3C-SiC in F-43m, no. 216, Al–vacancy pair moving on the Si sublattice, path: the lowest for long-range travel, charge -1
functional: DFT-PBEsol
remark: a change of spin could lower the barrier; the pair may not be bound; not checked against measurements
lowest eigenvalue of the saddle-point elastic dipole tensor relative to the orientation-averaged ground state (positive for lattice expansion): 2.3 eV
intermediate principal value of the saddle-point elastic dipole tensor relative to the orientation-averaged ground state (positive = expansive): 12.0 eV
largest eigenvalue of ΔPij = Pij(saddle) − ⟨Pij(ground state)⟩ averaged over orientations (positive for lattice expansion): 30.2 eV

Zn/Ag(111) (single adatom, B step, triangular microfacet)
functional: transition-state theory on PBEsol with r2SCAN+rVV10's prefactor
remark: the same calculation in r2SCAN+rVV10 missed its lab check on barriers; the prefactor is assumed, and may be tenfold off; only a scale, as the barrier is under 3 kT
rate constant k(400 °C) per path for descent of the step by the exchange mechanism: 1.6e+11 s⁻¹

Zn at the coincidence interface of Mo(110) with two sheets of graphene, solute on the Mo site of highest compression, interfacial coverage 1 atom / 1.12 nm², surface cells matched 16:22, rotation 6.2°, graphene strained -0.1% and -2.6%
functional: r2SCAN+rVV10
remark: not checked against measurements; an idealized interface, with no sites tried inside the graphene
energy change on moving the solute from a substitutional site in bulk Mo to the segregation site: -0.19 eV

quartz (SiO2) in P3_221, no. 154, Ag substituting for Si (AgSi), charge +1, spin 1, about C1 symmetry, nucleus: Ag with 4 O at 1.89 to 2.23 Å, part of the defect, 2.23 Å from the atom with the most spin
functional: PBEsol on HSE06 geometries
remark: a lower, rearranged state exists; may be spin-contaminated
spin density integrated over the atom's Voronoi cell: 0.126 electrons